{"compound": "reaction Ir(C2H4)2(acac)(g) + 21/4 O2(g) → Ir(s) + 2 C2H4(g) + 4 CO2(g) + CO(g) + 7/2 H2O(g)", "system": "acac: acetylacetonate", "method": "ωB97M(2) with measured sublimation enthalpies", "remark": "the same calculation in ωB97M-V missed its lab check", "ΔH(298 K) of reaction [eV]": -21.56}
{"compound": "the reaction MoF5(g) + 5/4 SiHCl3(g) + 5/4 H2(g) → Mo(s) + 5/4 SiF4(g) + 15/4 HCl(g)", "method": "CCSD(T) with measured sublimation enthalpies", "ΔH(298 K) of reaction [eV]": -4.97}